Computed values

Compound  Space group  System  Method  Remark  Result
reaction Co(EtCp)* + O* → Co(cyclo[C(CHCH3)CHCHCHCH])* + OH* on Co(0001)  -  -  r2SCAN+rVV10//rev-vdW-DF2  this method puts whole depositions too far uphill  surface reaction energy ΔE, each adsorbate in its own cell 0.21 eV
ZrO2 (zirconium(IV) oxide)  Pca2_1, #29  Ce substitutional on Zr  DFT-HSE06  less sure for a partly filled d or f shell; a charge may not be stable; the carriers may be the host's own; the host's gap may be too narrow; not checked against measurements  (−/3−) level relative to the valence band maximum 5.27 eV; (−/3−) level's depth below the conduction band minimum 0.25 eV
zinc-blende SiGe  F-43m  Cu on Si's site, an ordered alloy, charge 0, spin 1/2, about Cs symmetry, nucleus: Si with 4 Ge at 2.39 to 2.41 Å, 6.04 Å from the atom with the most spin, mean of 2 alike  DD-PBE0 on HSE06 geometries  not the lowest state that a search found; not HSE06's ground state; probably depends on the cell's size; a mean over unlike nuclei or directions; sensitive to the k-mesh  N↑ − N↓ in the atom's Voronoi cell 0.021 electrons
bcc molybdenum  -  Mo diffusion via vacancies, path: a nearest-neighbour hop  DFT-PBEsol  this method missed its lab check  migration volume (positive if pressure raises the barrier) -0.1 Å3; strain derivative of the migration barrier for biaxial strain in the (110) plane (tensile positive), minimum over orientations -43 meV/%; dE_m/dε for in-plane biaxial strain, (110) plane (ε > 0 in tension, max. over orientations) 46 meV/%; strain coefficient of the migration energy under uniaxial tension along [100] 1 meV/%
gaseous MnCl(CO)5  -  name: pentacarbonylchloromanganese  ωB97M-V//ωB97X-D3(BJ)  -  Mn 3d AO contribution to the excess-electron MO (optimized anion) 38 %; C 2p AO contribution to the excess-electron MO (optimized anion) 23 %; Cl 3p AO contribution to the excess-electron MO (optimized anion) 17 %; O 2p AO contribution to the excess-electron MO (optimized anion) 11 %; C 2s AO contribution to the excess-electron MO (optimized anion) 6 %; excess-electron orbital weight outside the occupied free-atom shells (relaxed anion) 4 %
the reaction SiH3N(CH3)2* → SiH2N(CH3)2* + H* on Ni/Si-terminated NiSi(111) precovered with 1.7 CH2CHCH2 per nm²  -  1.16 nm² cell  rev-vdW-DF2  this method missed its lab check on clean surfaces' barriers; it binds differently on the clean surface; the clean surface's value is doubtful  ΔΔE_TS (covered − clean, each vs. gas phase) 0.26 eV
amorphous ternary oxide containing indium and gallium in a mole ratio of 2 to 1  -  O atom (bonded to 3 In; 3.55 Å from the defect) at an O vacancy holding one H (charge -1; as H on metal; the missing O was bonded to 3 In and 1 Ga; nearest metals In at 1.7 Å, Ga at 2.2 Å, In at 2.2 Å, Ga at 2.5 Å and Ga at 3.5 Å)  DFT-r2SCAN  not checked against measurements; a learned potential made the glass; metals trap two of the electrons, and in HSE06 such forms are almost never as stable as charge +1; without the cell's charged background, about 0.2 eV higher per unit of positive charge; with the core hole its sign may differ  O 1s binding energy shift without final-state effects, relative to the O average in the defect-free film -0.29 eV; initial-state O 1s core-level binding energy shift relative to the same atom in the defect-free structure 0.09 eV
aqueous cleavage of the Ge-Ge bond of GeH3-GeH3 (a cluster model of germanium) by HF  -  microsolvated by 3 additional H2O, c(etchant) = 1 mol/L, direct path without an adduct  ωB97M-V/C-PCM//B3LYP-D4  this method missed its lab check; a structure keeps a stray imaginary mode  ΔG(separated reactants → product complex) at 25 °C 31.3 kJ mol⁻¹
bare (0001)-oriented ruthenium surface  -  surface Ru atom (bonded to H and 9 Ru; 0.1 Å below the adsorbate-free surface's top heavy atom) beside the adsorbed product of the step Ta(NMe2)5 → Ta(NMe2)4* + NMe2*, surface coverage 0.99 nm⁻²  RPBE ΔSCF on r2SCAN+rVV10 geometries  its lab check passed, but had no case like this; the product may have lower forms  binding energy of the Ru 3d5/2 photoemission line (zero at the Fermi level, calibrated using one measured line) 279.67 eV; binding energy offset of the ruthenium 3d5/2 photoemission peak from the substrate's own peak -0.33 eV
SF6 on the unhydroxylated, clean rutile TiO2(110) slab  -  undissociated, 0.87 molecules/nm²  rev-vdW-DF2//r2SCAN+rVV10  not checked against measurements; depends on the slab's thickness  energy of adsorption, negative when adsorption is favorable -0.32 eV
Pca2₁ Hf0.5Zr0.5O2 with 3.12% Zn on cation sites, compensated by vacancies on 1.56% of O sites  -  single-domain (001) epitaxial film at 0% in-plane biaxial strain, single Zr16Hf15ZnO63 SQS, 1 ∥ long axis, 3 ∥ polarization defined relative to the fluorite phase  DFT (LDA)  not checked against measurements  piezoelectric coefficient e33 -1.51 C m⁻²; piezoelectric coefficient e31 -1.16 C m⁻²; piezoelectric coefficient e32 -1.57 C m⁻²; piezoelectric coefficient e15 -0.14 C m⁻²; piezoelectric coefficient e24 0.71 C m⁻²
gaseous RuO(OH)2  -  name: dihydroxooxoruthenium  ωB97M-V without VV10//ωB97X-D3(BJ)  a ground state's spin is unsure  dipole moment 1.66 D
gas-phase reaction Si(vinyl)4 → Si(vinyl)3 + vinyl  -  -  a collision-limit estimate on ωB97M-V//PBE0-D3(BJ)  not checked against measurements  upper bound on log10(k∞/s⁻¹) at 200 °C -25.4; upper bound on log10(k∞/s⁻¹) at 300 °C -17.5; upper bound on log10(k∞/s⁻¹) at 400 °C -12.0
CH3C overlayer on Pt(111)  -  simulation cell of 1.29 nm² in the surface plane  rev-vdW-DF2  -  work function of the adsorbate-covered surface at 0.8 per nm² 5.48 eV; adsorbate Bader charge, averaged over the adlayer, at 0.8 adsorbates/nm² -0.03 e; work function of the adsorbate-covered surface at 3.1 per nm² 4.47 eV; adsorbate Bader charge, averaged over the adlayer, at 3.1 adsorbates/nm² -0.07 e; work function of the adsorbate-covered surface at 4.7 per nm² 4.00 eV; adsorbate Bader charge, averaged over the adlayer, at 4.7 adsorbates/nm² -0.09 e
CH3CH2CH2 adsorbed on Rh(111)  -  -  rev-vdW-DF2  -  total net Bader charge summed over the adsorbate atoms -0.10 e; change in work function due to adsorption of one adsorbate per 1.01 nm² -0.69 eV; highest harmonic wavenumber of the adsorbate 3015 cm^-1
Ti(HBr)(NH2) on N/Ti-terminated TiN(100)  -  -  rev-vdW-DF2  this method missed its lab check; some starts fell apart, so it may be short-lived  E_form using solid Ti and HBr, NH3 and H2 gases as references -0.41 eV
gaseous Mo(NtBu)(NMe2)2  -  name: (tert-butylimido)bis(dimethylamido)molybdenum  B2GP-PLYP-D3(BJ)//ωB97X-D3(BJ)  not checked against measurements; a ground state's spin is unsure  vertical ionization potential 5.50 eV; adiabatic ionization energy (AIE) 5.48 eV; AEA 0.40 eV
amorphous HfO2 surface with an OH density of 6.7 nm⁻²  -  reaction O-H* + Ru(EtCp)(dmpd) → O-Ru(EtCp)* + Hdmpd (Ru(EtCp)(dmpd) = (2,4-dimethylpentadienyl)(ethylcyclopentadienyl)ruthenium), cell footprint 1.19 nm², gas pressure set to 10 Pa  transition-state theory on HSE06-D3(BJ)//r2SCAN+rVV10  r2SCAN+rVV10 missed its lab check on sticking probabilities; one patch of a glass that a learned potential made  log10 of the net rate per site in s⁻¹ at 150 °C, ignoring competing reactions -6.4; log10 of the net rate per site in s⁻¹ at 250 °C, ignoring competing reactions -3.0; log10 of the net rate per site in s⁻¹ at 350 °C, ignoring competing reactions -2.2; log10 of the net rate per site in s⁻¹ at 450 °C, ignoring competing reactions -2.2
Si(001)–Si3N4 interface  -  Si atom (bonded to 1 H at 1.50 Å and 3 Si at 2.36 to 2.40 Å; bonded to the added H; 2.4 Å into the Si from the interface) at a Si vacancy with added 2 H (charge +1; spin moment 1 μB; 3.8 Å into the Si from the interface) in a stack  PBEsol ΔSCF on HSE06 geometries  atoms' shifts narrowly missed their lab check; one small model of the interface; the frozen core made Si's shifts 12% too large in test molecules  Si 2p chemical shift due to initial-state effects, relative to the same atom in the defect-free system 0.17 eV; core-hole screening contribution to the Si 2p shift with respect to the same atom in the absence of the defect 0.12 eV
α-quartz SiO2(0001) surface with a geminal silanol density of 9.7 nm⁻²  -  ordered monolayer of the aminosilane C8H21NSi (O-H* + R-SiMe2(NMe2) → O-SiMe2R* + HNMe2, R = butyl), 2-molecule cell, 1.95 molecules/nm²  rev-vdW-DF2  this kind of calculation missed its lab check; such tilts were far too large  average tilt of the tails away from the perpendicular to the surface 62 °
C_O near the a-SiO2/a-InGaZnO4 interface (model 2)  -  z = 6.6 Å into amorphous InGaZnO4, with z = 0 at interface 1  DFT-r2SCAN  one site in one model; shallow levels aren't counted; includes a wider rearrangement of the stack  thermodynamically stable charge state for all Fermi levels in the gap of amorphous InGaZnO4 4 e
W (110), bare  -  reaction BuCN → C5H8N* + H* (by C-H scission; BuCN = pentanenitrile), lateral cell area: 1.13 nm²  r2SCAN+rVV10  this method missed its lab check on barriers  activation energy from the adsorbed state 0.77 eV; saddle-point energy relative to the isolated reactants -3.37 eV
beta-Si3N4  P63/m  Bi on Si's site, net spin 0 μB at charge +1 and 1 μB at charge 0  DD-r2SCAN  one charge is never the lowest (negative U)  ΔQ (+1/0) 1.29 amu^½ Å; largest atomic displacement between the +1 and 0 charge states 0.13 Å
ABC-type thermal ALD process for Al3Ti on Al-terminated Al3Ti(110) (A = Ti(N(CH3)2)4, B = Al(CH3)2Cl, C = H2)  -  doses: 10 Pa for 2 s then 100 Pa for 10 s then 100 Pa for 10 s, with 5 s purges  a mean-field microkinetic model on rev-vdW-DF2 (worse than guessing on published processes)  this model missed its lab check; the model has no sink for the precursor's carbon, so any that stays limits growth; saturation is unsure, as dense layers rebuild the surface; the cycles deposit an excess of the co-reactant's metal, with solid C favoured; the co-reactant alone keeps depositing its own metal  net per-cycle Al growth at 400 °C 16 atoms/nm²; net per-cycle Ti growth at 400 °C 0.00 atoms/nm²